A neutral V-on-P antisite in a sheet of VPO5 (28-atom cell) was studied in r²SCAN+D3(BJ), where its ionization energy equals 8.09 eV.
Within DFT (r2SCAN), Bi substituting for Sb in Ba3NiSb2O9 in P-3m1 (1 in 4) is found to have a lattice constant a of 5.791 Å, a lattice constant c of 7.151 Å, a mean distance from the doped site to its 6 nearest neighbours of 2.215 Å and a change in volume per atom of 2.058 %.
Within hybrid DFT (HSE06), La<sub>3</sub>SeO<sub>3</sub> in R-3, #148 is found to have a volume of 21.7 Å³ per atom.
HfNbCN (11-20) in P3m1, #156 (slab thickness = 7.8 Å) was studied in PET-MAD-S 1.6 (machine-learned potential), where its surface energy equals 3.15 J/m².
Within hybrid DFT (HSE06), Br substituting for S (site 1 of 3) in Cu2CdSnS4 in Pmn21 (1 in 16) is found to have a calculated gap between filled and empty levels of 0.428 eV, a net spin moment of the cell of 1 μB and a largest spin moment on one atom of 0.183 μB.
Within HISS, the (010) surface of SrZnSn2 in P21/m (9.0 Å film) is found to have a work function of 3.93 eV.
The (11-20) surface of Cs2SiH6 in P-3m1 (8.6 Å film) was studied in DFT (r2SCAN), where its surface energy equals 0.36 J/m².
Within DFT-PBEsol, CaNi<sub>4</sub>O<sub>8</sub> in R-3m, #166 (remark: doubtful: the moment doesn't fit the electron count, so bands are partly filled on this k-mesh) is found to have a density of states within about 0.4 eV of the Fermi level of 0.614 states/eV per atom, a spin polarisation near the Fermi level of 32.71 % and a largest spin moment on one atom of 1.236 μB.
Within PET-OMat-S+D3(BJ) (machine-learned potential), a sheet of 2H-SnS2 in P-3m1 (2 layers) is found to have a cleavage energy of 0.32 J/m².
A neutral S-on-Cl antisite (next to 2 Gd) in Gd2SCl4 in C2/c (28-atom cell) was studied in hybrid DFT (HSE06), where its calculated widest gap near the Fermi level equals 2.585 eV, its calculated gap between filled and empty levels equals 1.601 eV, its net spin moment of the cell equals 57 μB and its largest spin moment on one atom equals 7.012 μB.
Ag<sub>Mg</sub> in MgSO<sub>4</sub> in Pmn2<sub>1</sub>, #31 (1 in every 4 substituted) was studied in r²SCAN+D3(BJ), where its net spin moment of the cell equals 1 μB and its largest spin moment on one atom equals 0.511 μB.
Within vdW-DF2, double perovskite NaLa<sub>2</sub>IrO<sub>6</sub> is found to have a calculated widest gap near the Fermi level of 2.375 eV and a calculated gap between filled and empty levels of 0.000 eV.